With r2SCAN, we obtain for InAs in F-43m (in tension along [111], other stresses relaxed) a smallest Christoffel matrix eigenvalue ρv² over all directions at 15% tensile strain of 11.4 GPa.
With DD-PBE0, we obtain for F interstitial in amorphous In-Ga-Zn-O (In:Ga:Zn = 3:2:1) (site of a twofold-coordinated fluoride anion at charge -1, F–In distances of 2.15 and 2.27 Å, Fermi energy at the conduction band edge, with respect to ½F2) (remark: a learned potential made the glass; not checked against measurements; one site in one model) a formation energy of the defect in the -1 charge state of -3.50 eV.
Calculations on a surface Rh atom (bonded to 9 Rh, and to Hf of the adsorbate; level with the adsorbate-free surface's top heavy atom) beside the adsorbed product of the step HfCl4 → HfCl3* + Cl* on bare Rh(111) (coverage 1.01 per nm²) with r2SCAN ΔSCF on r2SCAN+rVV10 geometries (remark: its lab check passed, but had no case like this; the product may have lower forms) yield a BE(Rh 3d5/2) relative to the Fermi edge with single-line experimental calibration of 307.07 eV, a ΔEB(Rh 3d5/2) relative to the substrate line of -0.15 eV, a Rh 3d5/2 BE shift from the substrate line (initial-state part only) of -0.45 eV and a final-state (screening) contribution to the Rh 3d5/2 binding energy shift from the substrate line of 0.30 eV.
With one-shot HSE06 on r2SCAN+rVV10 orbitals and geometries, we obtain for a slab model of the orthorhombic Pca21 HfO2 (011) surface (free-standing, 8 cation layers) (polar axis ∥ c, double-sided HF adsorption at 3 per 37 Å² per face) (remark: not checked against measurements; sensitive to the arrangement of H; the k-mesh can miss a band edge) an ionization potential E_vac − E_VBM at the positively polarized surface of 6.80 eV, an ionisation potential at the negatively polarised face of 8.55 eV, a depth of the conduction band minimum below the vacuum level of the positive polar face of 2.05 eV, an electron affinity (negative polarization face) of 3.81 eV and a computed band-gap energy (counting any surface states) of 4.75 eV.
With r2SCAN ΔSCF on r2SCAN+rVV10 geometries, we obtain for a C atom (bonded to H and 2 C; one of 4 alike) of intact adsorbed benzotriazole on clean NiAl(110) surface (adsorbate coverage of 1.08 per nm²) (remark: its lab check passed, but had no case like this) a BE(C 1s) relative to the Fermi edge with single-line experimental calibration of 284.53 eV.
Calculations on an O vacancy in a stack of amorphous HfO2 between Pt(111) electrodes (5.6 Å from the electrode's outer plane at interface 1, in the amorphous HfO2, at a site bonded to 3 Hf, 9.9×10¹³ per cm²) with r2SCAN (remark: one site in one model; only metastable here; includes a wider rearrangement of the stack; a lone defect's would differ; not checked against measurements) yield a formation energy with the electron reservoir at the electrode Fermi level and O2 molecules as the atomic reservoir of 3.29 eV and a gettering energy of this site's O into interior interstitial sites of the electrode (negative = favorable) of 4.31 eV.
With HSE06//r2SCAN+rVV10, we obtain for the reaction F(g) → F(surface) on initially bare Si0.5Ge0.5(100), with buckled dimers (p(2×2)), after adsorbing 8.2 F per nm² (1.23 nm² cell) (remark: r2SCAN+rVV10 missed its lab check on metals; a rebuilt layer, which a real surface needn't reach; one random arrangement of the alloy) an average reaction energy from zero to this coverage of -5.17 eV.
Calculations on polar orthorhombic (Pca21) ZrO2 with Ge on 6.25% of the cation sites, with the dopants filling adjacent cation planes in turn, normal to the polar phase's b axis (stress-free, Zr30Ge2O64 cell, lowest unconstrained path found for polarization reversal in 32 formula units) with HSE06 on r2SCAN+rVV10 geometries yield a computed band-gap energy (at the transition state) of 5.56 eV.
With LAK on r2SCAN geometries, we obtain for an O atom (bonded to 1 In, 1 Ga and 1 Zn; 2.50 Å from the defect) at interstitial H (charge +1; as a hydroxyl; nearest metals Zn at 2.2 Å, Ga at 2.5 Å, In at 2.6 Å, In at 2.9 Å and In at 2.9 Å) in amorphous phase of In-Ga-Zn-O with 3:1:2 cation stoichiometry (remark: such values missed their lab check; a learned potential made the glass) a C_Q (e²qQ/h) of ¹⁷O of 4.79 MHz.
With PBEsol, we obtain for vacancy-compensated Er-doped Pca2₁ ZrO2, Er on 6.25% of cation sites and vacancies on 1.56% of O sites (film orientation (111), 0% biaxial strain, Zr30Er2O63 simulation cell, one quasi-random structure) (remark: not checked against measurements) a unit-cell parameter a of 5.260 Å, a unit-cell edge b of 5.065 Å and a c of 5.104 Å.
Calculations on ruthenium deposition on Ru(10-15) via successive (η6-PhEt)Ru(η4-butadiene) and N2H4 thermal ALD half-cycles (doses: 10 Pa for 2 s then 100 Pa for 10 s, with 5 s purges, PhEt: ethylbenzene) with a mean-field microkinetic model on RPBE//rev-vdW-DF2 (worse than guessing on published processes) (remark: this model missed its lab check; every site acts as a step edge in the model; the precursor already loosens a ligand as it lands; the model has no sink for the precursor's carbon, so any that stays limits growth; no growth of Ru; that may be false, as this functional puts deposition too far uphill) yield a net Ru deposition per ALD cycle at 200 °C of 0.015 atoms/nm².
With HSE06, we obtain for a substitutional nitrogen impurity (N_O) in an amorphous oxide of In and Zn in the atomic ratio 1:3 (at the oxygen position bound to zinc at 1.93, 2.02 and 2.03 Å and to indium at 2.11 Å before defect formation) (remark: a learned potential made the glass; not checked against measurements, and a related check on crystals missed; a single hole may be bound too weakly; one site in one model) a U_eff of -0.14 eV.
With r2SCAN+rVV10, we obtain for rock salt GaN with Mg on 4.17% of the cation sites and Zr on 4.17% of the cation sites (stress-free, one quasi-random Ga44Mg2Zr2N48 cell) (remark: not checked against measurements) a unit-cell parameter a of 4.237 Å.
With ωB97M-V/SMD//B3LYP-D4, we obtain for the reaction in which H2O2 oxidizes the Si-Si bond of the silicon model cluster SiH2(OH)-SiH2SiH3 in water (3 extra explicit H2O, [etchant] = 1 M, multistep oxidation pathway) (remark: this method missed its lab check) a Gibbs energy change ΔG for forming the prereaction complex from the separated reactants at 25 °C of 22.6 kJ/mol, a G_rel of the Si–O bond-forming, H-transfer transition state TS1 (25 °C, zero at separated reactants) of 76.0 kJ/mol, a free energy of the adduct intermediate relative to the isolated reactants at 25 °C of 74.9 kJ/mol, a Gibbs free energy of TS2 (Si–O formation, Si–Si and O–O cleavage, H transfer) relative to the separated reactants at 25 °C of 107.3 kJ/mol and a ΔG(separated reactants → product complex) at 25 °C of -504.4 kJ/mol.
Calculations on the reaction Si-O + NH3 → Si-NH2 + H-O of one molecule with one Si-O bond in methylated silica glass (SiCOH) with equal numbers of methyl groups and Si atoms (simulation cell Si22C22O33H66) (product structure, for one Si–O bond (1.63 Å, Si–O–Si angle 140°) chosen for a low-lying TS, with 3 O and 1 C around the attacked Si and 2 Si around the leaving O) with r2SCAN+rVV10 (remark: the glass is a bond-switching model) yield a net atomic charge on the attacked Si (Bader) of 3.12 e, a Bader charge on the leaving O atom of -1.49 e, a Bader effective charge of the N atom originating from the molecule of -1.63 e and a partial charge (Bader) on the transferred H of 0.64 e.
With r2SCAN+rVV10, we obtain for adsorbed MoF6 on a-Si2N2O with coverages of 1.7 nm⁻² NH2, 3.4 nm⁻² OH and 3.4 nm⁻² NH (adsorbed without dissociation, 0.85/nm²) (remark: not checked against measurements; one small patch, and a learned potential made the glass; the surface is metastable, as it has a lower form) an adsorption energy, negative when adsorption is favourable of -0.70 eV.
With ωB97M-V/SMD//B3LYP-D4, we obtain for the aqueous cleavage of the Hf-N bond of Hf(NH2)3-NHHf(NH2)3 (a cluster model of a nitrogen-rich nitride of Hf) by HF2⁻ (explicit solvation by 3 further H2O, 1 mol dm⁻³ etchant, mechanism in which the metal first coordinates the new ligand) (remark: this method missed its lab check; includes the metal's uptake of water; the metal may hold too few waters; forms with a further bridge, which can be much lower, were left out) an electronic energy of the reactant complex relative to the isolated reactants of -458.1 kJ/mol, an electronic energy of TS1 (Hf–F bond formation) relative to the isolated reactants of -464.8 kJ/mol, an electronic energy of the first intermediate (bond intact, new non-water ligand on the metal) relative to the separated reactants of -524.5 kJ/mol, a relative electronic energy of TS2 (Hf–F bond forming, separated reactants = 0) of -478.2 kJ/mol, an electronic energy of the second intermediate (bond intact, new non-water ligand on the metal) relative to separated reactants of -551.3 kJ/mol and an electronic energy change from the separated reactants to transition state 3 (hydrogen transfer) of -524.0 kJ/mol.
Calculations on an O atom (bonded to 1 Ga and 2 Zn; 3.10 Å from the defect) at an O vacancy holding one H (charge +1; as H on metal; the missing O was bonded to 1 Ga and 2 Zn; nearest metals Ga at 1.9 Å, Zn at 2.0 Å, Zn at 2.6 Å, Zn at 2.8 Å and Zn at 2.9 Å) in amorphous gallium zinc oxide with an atomic Ga:Zn ratio of 1:5 with LAK on r2SCAN geometries (remark: such values missed their lab check; a learned potential made the glass; includes a lasting rearrangement of the glass; the sign means little, as η is near 1) yield a C_Q (e²qQ/h) of ¹⁷O of -3.65 MHz.
Calculations on Se at the Σ5 (210)[001] symmetric tilt grain boundary in fcc Cu (one solute atom per 0.86 nm²) with PBEsol (remark: the same calculation in r2SCAN missed its lab check) yield a minimum segregation energy over all sites, relative to a substitutional site in bulk Cu (negative if bound) of -0.85 eV.
Calculations on (dimethylamino)trimethylsilane adsorbed on (0001)-oriented β-Si3N4 surface exposing 6.0 Si-H sites/nm² and 6.0 NH sites/nm² (surface cell area 1.50 nm²) with r2SCAN+rVV10 yield a closest-contact distance r_min from adsorbate H to surface H of 2.09 Å and an adsorbate net charge from Bader analysis of 0.00 e.
With one-shot HSE06 on r2SCAN+rVV10 orbitals and geometries, we obtain for a free-standing (111) film of 8 cation layers cut from cubic (Fm-3m) ZrO2 (bare, held to its symmetry) (remark: this method missed its lab check; keeps its phase only while its symmetry is held; the k-mesh can miss a band edge) an ionization energy (IE) from the bulk VBM to the mean vacuum level of the two faces of 7.87 eV.
With RPBE ΔSCF on r2SCAN+rVV10 geometries, we obtain for a Cl atom (bonded to 3 Mo of the surface) of reacted HfCl4 (split into Cl3Hf (on Mo and O) and Cl (on Mo)) on 0.5 ML O(3-fold hollow)/Mo(110)-(2×1) (adsorbate coverage of 0.89 per nm²) (remark: not checked against measurements; other products may be lower) a Cl 2p3/2 binding energy shift relative to Cl bonded to Hf in gas-phase HfCl4 (work function of the adsorbate-free surface added) of -2.23 eV.
Calculations on the reaction HCN* → CN* + H* on Si-terminated MnP-type RhSi(011) (axes b < a < c) with optB88-vdW//rev-vdW-DF2 (remark: not checked against measurements) yield a ΔrE for separately adsorbed species of -0.09 eV.
With LAK ΔSCF on r2SCAN geometries, we obtain for an O atom (bonded to 1 Ta at 1.97 Å and 2 Hf at 2.02 to 2.32 Å; 2.1 Å into the amorphous HfO2 from the electrode's outer plane) in a stack of amorphous HfO2 layer between (001)-oriented TaN electrodes with an additional 4.8 oxygen atoms per square nanometre (remark: atoms' shifts narrowly missed their lab check; one small model of the interface; the stack has a lower, rebuilt form; the oxide's binding energies are probably too high) an O 1s XPS peak position in binding energy (EF = 0, calibrated to one measured peak) of 530.62 eV.
With ωB97M-V//PBE0-D3(BJ), we obtain for the gas-phase reaction WF4Cl2 → WF3Cl2 + F a bond-breaking enthalpy at 298 K of 409.3 kJ/mol, a ΔG (298 K, 1 bar) of 360 kJ/mol, a ΔG (500 K, 1 bar) of 326 kJ/mol and a ΔG (700 K, 1 bar) of 292 kJ/mol.
With B3LYP-D4/C-PCM with 12 explicit outer waters, we obtain for aqueous [TaO(C3H7NO2)(OH)3(H2O)] (octahedral, singlet, ligand bound by 1 carboxyl O, protonated at amine N; ligand, in any protonation state: L-alaninate) a dav(Ta–O_carboxyl) of 2.161 Å, a mean bond length ⟨Ta–O_oxo⟩ of 1.791 Å, a mean Ta–OH bond distance of 1.983 Å, an average Ta–OH₂ bond length of 2.411 Å, a nHB donated to outer-shell waters of 5 and a nHB accepted from outer-shell waters of 5.
Calculations on the reaction CH2N* → CH2* + N* on Al/Co-terminated CoAl(110) with harmonic transition-state theory on RPBE//rev-vdW-DF2 yield a log₁₀ of the forward rate constant kf (s⁻¹) at 200 °C of -6.1, a log₁₀ of the forward rate constant kf (s⁻¹) at 300 °C of -2.7, a log₁₀ of the forward rate constant kf (s⁻¹) at 400 °C of -0.4 and a log10 of the reverse reaction rate per site in s⁻¹ at unit coverages and 300 °C of -0.2.
Calculations on acid attack by H3O⁺ on the H-rich nitride or polysilazane model cluster SiH(NH2)2-NHSiH3 in water with hydrolysis of the Si–N bond (explicit solvation by 3 further H2O, 1 mol dm⁻³ etchant, associative mechanism as an alternative to the lowest route found) with ωB97M-V/SMD//B3LYP-D4 (remark: this method missed its lab check; ωB97M-V's Si-N barriers are far below those from measured etch rates) yield a largest free energy barrier at 25 °C measured from the reactants or any preceding minimum of 78.0 kJ/mol.
With PBEsol, we obtain for the 16-formula-unit anatase TiO2 cell containing 2 Sc_Ti and 1 oxygen vacancy (V_O) (lowest arrangement found, stress-free, space group Pm, the ideal anatase cell's axes a ≤ b, single domain at 0 K and fixed strain) (remark: the same calculation in r2SCAN+rVV10 missed its lab check) a b-axis large-signal dielectric constant κ for a ±1 MV/cm field swing of 61.3, an induced polarisation along the b axis at 1 MV/cm, in the stiffer sense of 5.07 μC cm⁻², an energy storage density at 1 MV/cm along b, in the stiffer direction of 2.43 J/cm³, an electric-field-induced polarisation under 1 MV/cm in the more polarisable sense of the b axis of 5.60 μC cm⁻² and an energy stored per unit volume in a 1 MV/cm field along the softer of the ±b directions of 2.67 J/cm³.
Calculations on Gd on Zr's site in HfZrO4 in P-1 (an ordered alloy) with r2SCAN with HSE06 band edges + a polaron self-interaction correction (remark: a charge may not be stable; such peaks were too low in GaN; this method missed its lab check on levels) yield a peak emission energy Eem for electron capture at charge 0 (if radiative) of 3.56 eV.
With PBEsol on HSE06 geometries, we obtain for the W_{In}–V_{Ga} center in monoclinic InGaZnO4 in #10 (Ga and Zn ordered in rows, charge +2, spin 1, on the In site with 6 O at a mean 2.19 Å, about C1 symmetry, nucleus: Ga with 5 O at 1.86 to 2.17 Å, 4.01 Å from the atom with the most spin) (remark: the isotropic part lacks core polarization) an isotropic hf interaction constant a of ⁶⁹Ga of -40.8 MHz and a b(⁶⁹Ga) (axial hf term, A∥ = a + 2b) of -0.27 MHz.
Calculations on N overlayer of adatoms on Al-terminated Al3Ta(110) (supercell area of 1.4 nm²) with r2SCAN+rVV10//rev-vdW-DF2 (remark: not checked against measurements; the surface itself rearranges; lies above a mixture of thinner and denser layers in rev-vdW-DF2; may be too high, as it was run without spin) yield an average formation energy per adsorbed species at 4.3 per square nanometre, relative to N2 in the gas phase of -0.93 eV and an average formation energy per adsorbed species at 6.5 per square nanometre, relative to N2 in the gas phase of -0.89 eV.